First-principles data

Task: estimate the LDA result for neutral interstitial Bi (Bi_i) in Al5Sb4Bi [I-4m2] (50-atom cell, chemical potentials of the pure elements) (remark: doubtful: it includes the strain energy of another functional's geometry).
Answer: formation energy 2.48 eV

Task: estimate the rev-vdW-DF2 result for a neutral Te-site vacancy (V_Te) (site 2 of 4) in WSeTe [Cm] (24-atom cell, chemical potentials of the pure elements) (remark: doubtful: it includes the strain energy of another functional's geometry).
Answer: formation energy 2.93 eV